Simulation summary

| compound | space group | system | theory | result |
|---|---|---|---|---|
| Ge4Si11C | Cm | neutral Si vacancy (site 4 of 11), 32-atom cell | HSE06 | DOS within ~0.4 eV of E_F 0.122 states/eV per atom |
| CoCu | P4/nmm, tetragonal | - | MACE-MPA-0 (machine-learned potential) | G_H 65.96 GPa; isotropic Young's modulus in the Voigt–Reuss–Hill (VRH) scheme 171.4 GPa; elastic stiffness coefficient c11 194.2 GPa; elastic stiffness coefficient c12 117.5 GPa; elastic stiffness coefficient c13 118.7 GPa; elastic stiffness coefficient c33 183.4 GPa |
| PdNiIn2 | Fm-3m | (110) surface, 4.5 Å film | r2SCAN | DOS within ~0.2 eV of E_F 0.734 states/eV per atom |
| La₃Au₄Sn₂(010) surface | C2/m, monoclinic | 7.0 Å thin film | r2SCAN+SOC | DOS within ~0.2 eV of E_F 0.487 states/eV per atom |
| Ir₂S₃ (diiridium trisulfide) | Pbcn, orthorhombic | (010)-oriented surface, 9.0 Å thin film | PBEsol | work function Φ 5.30 eV |
| Ba₂AgO₄(001) surface | I4/mmm, tetragonal | 19.3 Å thin film | r2SCAN | DOS within ~0.2 eV of E_F 0.143 states/eV per atom |
| Cs2NbOCl5 | I4mm | - | HSE06 | a-axis lattice constant 7.251 Å; unit-cell edge length c 10.95 Å |
| Zn₁₂SiGe₅O₂₄ | P1, triclinic | - | PBEsol | V/N 13.2 Å^3/atom |